Computed values

* MgZnAl4O8 (F-43m), +3.6% biaxial strain in the (001) plane, other dimensions held: DFT-PBEsol average nearest-neighbor distance 1.950 Å, minimum distance from Zn to its nearest neighbors 2.009 Å, longest Zn bond length in the first coordination shell 2.009 Å
* B2 MnV, (001) in-plane biaxial strain of -3%, no out-of-plane cell relaxation: DFT-PBEsol average nearest-neighbor distance 2.408 Å, minimum distance from V to its nearest neighbors 2.408 Å, longest V bond length in the first coordination shell 2.408 Å
* MgY (Pm-3m), fixed YZn cell: DFT-PBEsol average nearest-neighbor distance 3.046 Å, avg. NN distance at the Mg site (8 neighbors) 3.046 Å
* CsCl-type LaAg (Pm-3m), (001) in-plane biaxial strain of +2%, no out-of-plane cell relaxation: DFT-PBE average nearest-neighbor distance 3.362 Å, minimum distance from La to its nearest neighbors 3.362 Å, longest La bond length in the first coordination shell 3.362 Å
* CoNi3Si8 (Pmmm), +2% biaxial strain in the (001) plane, other dimensions held: DFT-PBE average nearest-neighbor distance 2.354 Å, minimum distance from Si to its nearest neighbors 2.336 Å, longest Si bond length in the first coordination shell 2.389 Å
* Bi3AsSe6, two-dimensional (2D) nanosheet, uniaxially strained by +4.8% along a shortest lattice vector, transverse dimensions unchanged: DFT-PBE average nearest-neighbor distance 2.800 Å, height difference Δz between the highest and lowest atoms 6.840 Å, minimum distance from As to its nearest neighbors 2.478 Å, longest As bond length in the first coordination shell 3.208 Å
* gamma-Si3N4, +5.4% [001]/[110] shear strain: DFT-PBE average nearest-neighbor distance 1.811 Å, minimum distance from N to its nearest neighbors 1.753 Å, longest N bond length in the first coordination shell 1.897 Å
* Ge2C (P3m1), at 2 GPa: DFT-PBEsol (remark: doubtful: the k-mesh, or the interpolation on it, may be too coarse) average nearest-neighbor distance 2.089 Å, longest Ge bond length in the first coordination shell 2.769 Å
* Al2Ga3InN6 (Cm), (001) in-plane biaxial strain of +1.5%, no out-of-plane cell relaxation: DFT-PBE average nearest-neighbor distance 1.957 Å, minimum distance from In to its nearest neighbors 2.128 Å, longest In bond length in the first coordination shell 2.193 Å
* Ga3AlP4 (R3m), +4.5% shear strain between [1-100] and [11-20]: DFT-PBEsol average nearest-neighbor distance 2.341 Å, minimum distance from P to its nearest neighbors 2.339 Å, longest P bond length in the first coordination shell 2.377 Å
* ordered Sn0.875Ge0.125 (P-43m), (110) in-plane biaxial strain of +1.5%, no out-of-plane cell relaxation: DFT-PBE average nearest-neighbor distance 2.816 Å, minimum distance from Sn to its nearest neighbors 2.765 Å, longest Sn bond length in the first coordination shell 2.902 Å
* In2Ni3Sb2 (Cm), (010) in-plane biaxial strain of +3%, no out-of-plane cell relaxation: DFT-PBE average nearest-neighbor distance 2.638 Å, minimum distance from Ni to its nearest neighbors 2.561 Å, longest Ni bond length in the first coordination shell 3.125 Å
* ordered VS1.5Se0.5, two-dimensional (2D) nanosheet, fixed Sn2S3Se cell: DFT-PBEsol average nearest-neighbor distance 2.290 Å, height difference Δz between the highest and lowest atoms 2.637 Å, avg. NN distance at the V site (6 neighbors) 2.494 Å
* Mn3Co6Ga2Ge (P-3m1), -4.5% uniaxial strain along [11-20], other dimensions held: DFT-PBE average nearest-neighbor distance 2.395 Å, minimum distance from Ge to its nearest neighbors 2.392 Å, longest Ge bond length in the first coordination shell 2.473 Å
* Zn5CdS5Se (P3m1), (11-20) in-plane biaxial strain of +2%, no out-of-plane cell relaxation: DFT-PBE average nearest-neighbor distance 2.413 Å, minimum distance from Se to its nearest neighbors 2.470 Å, longest Se bond length in the first coordination shell 2.518 Å
* AuInSb2 (R3m), fixed InGaSb2 cell: DFT-PBE average nearest-neighbor distance 2.751 Å, avg. NN distance at the Au site (4 neighbors) 2.722 Å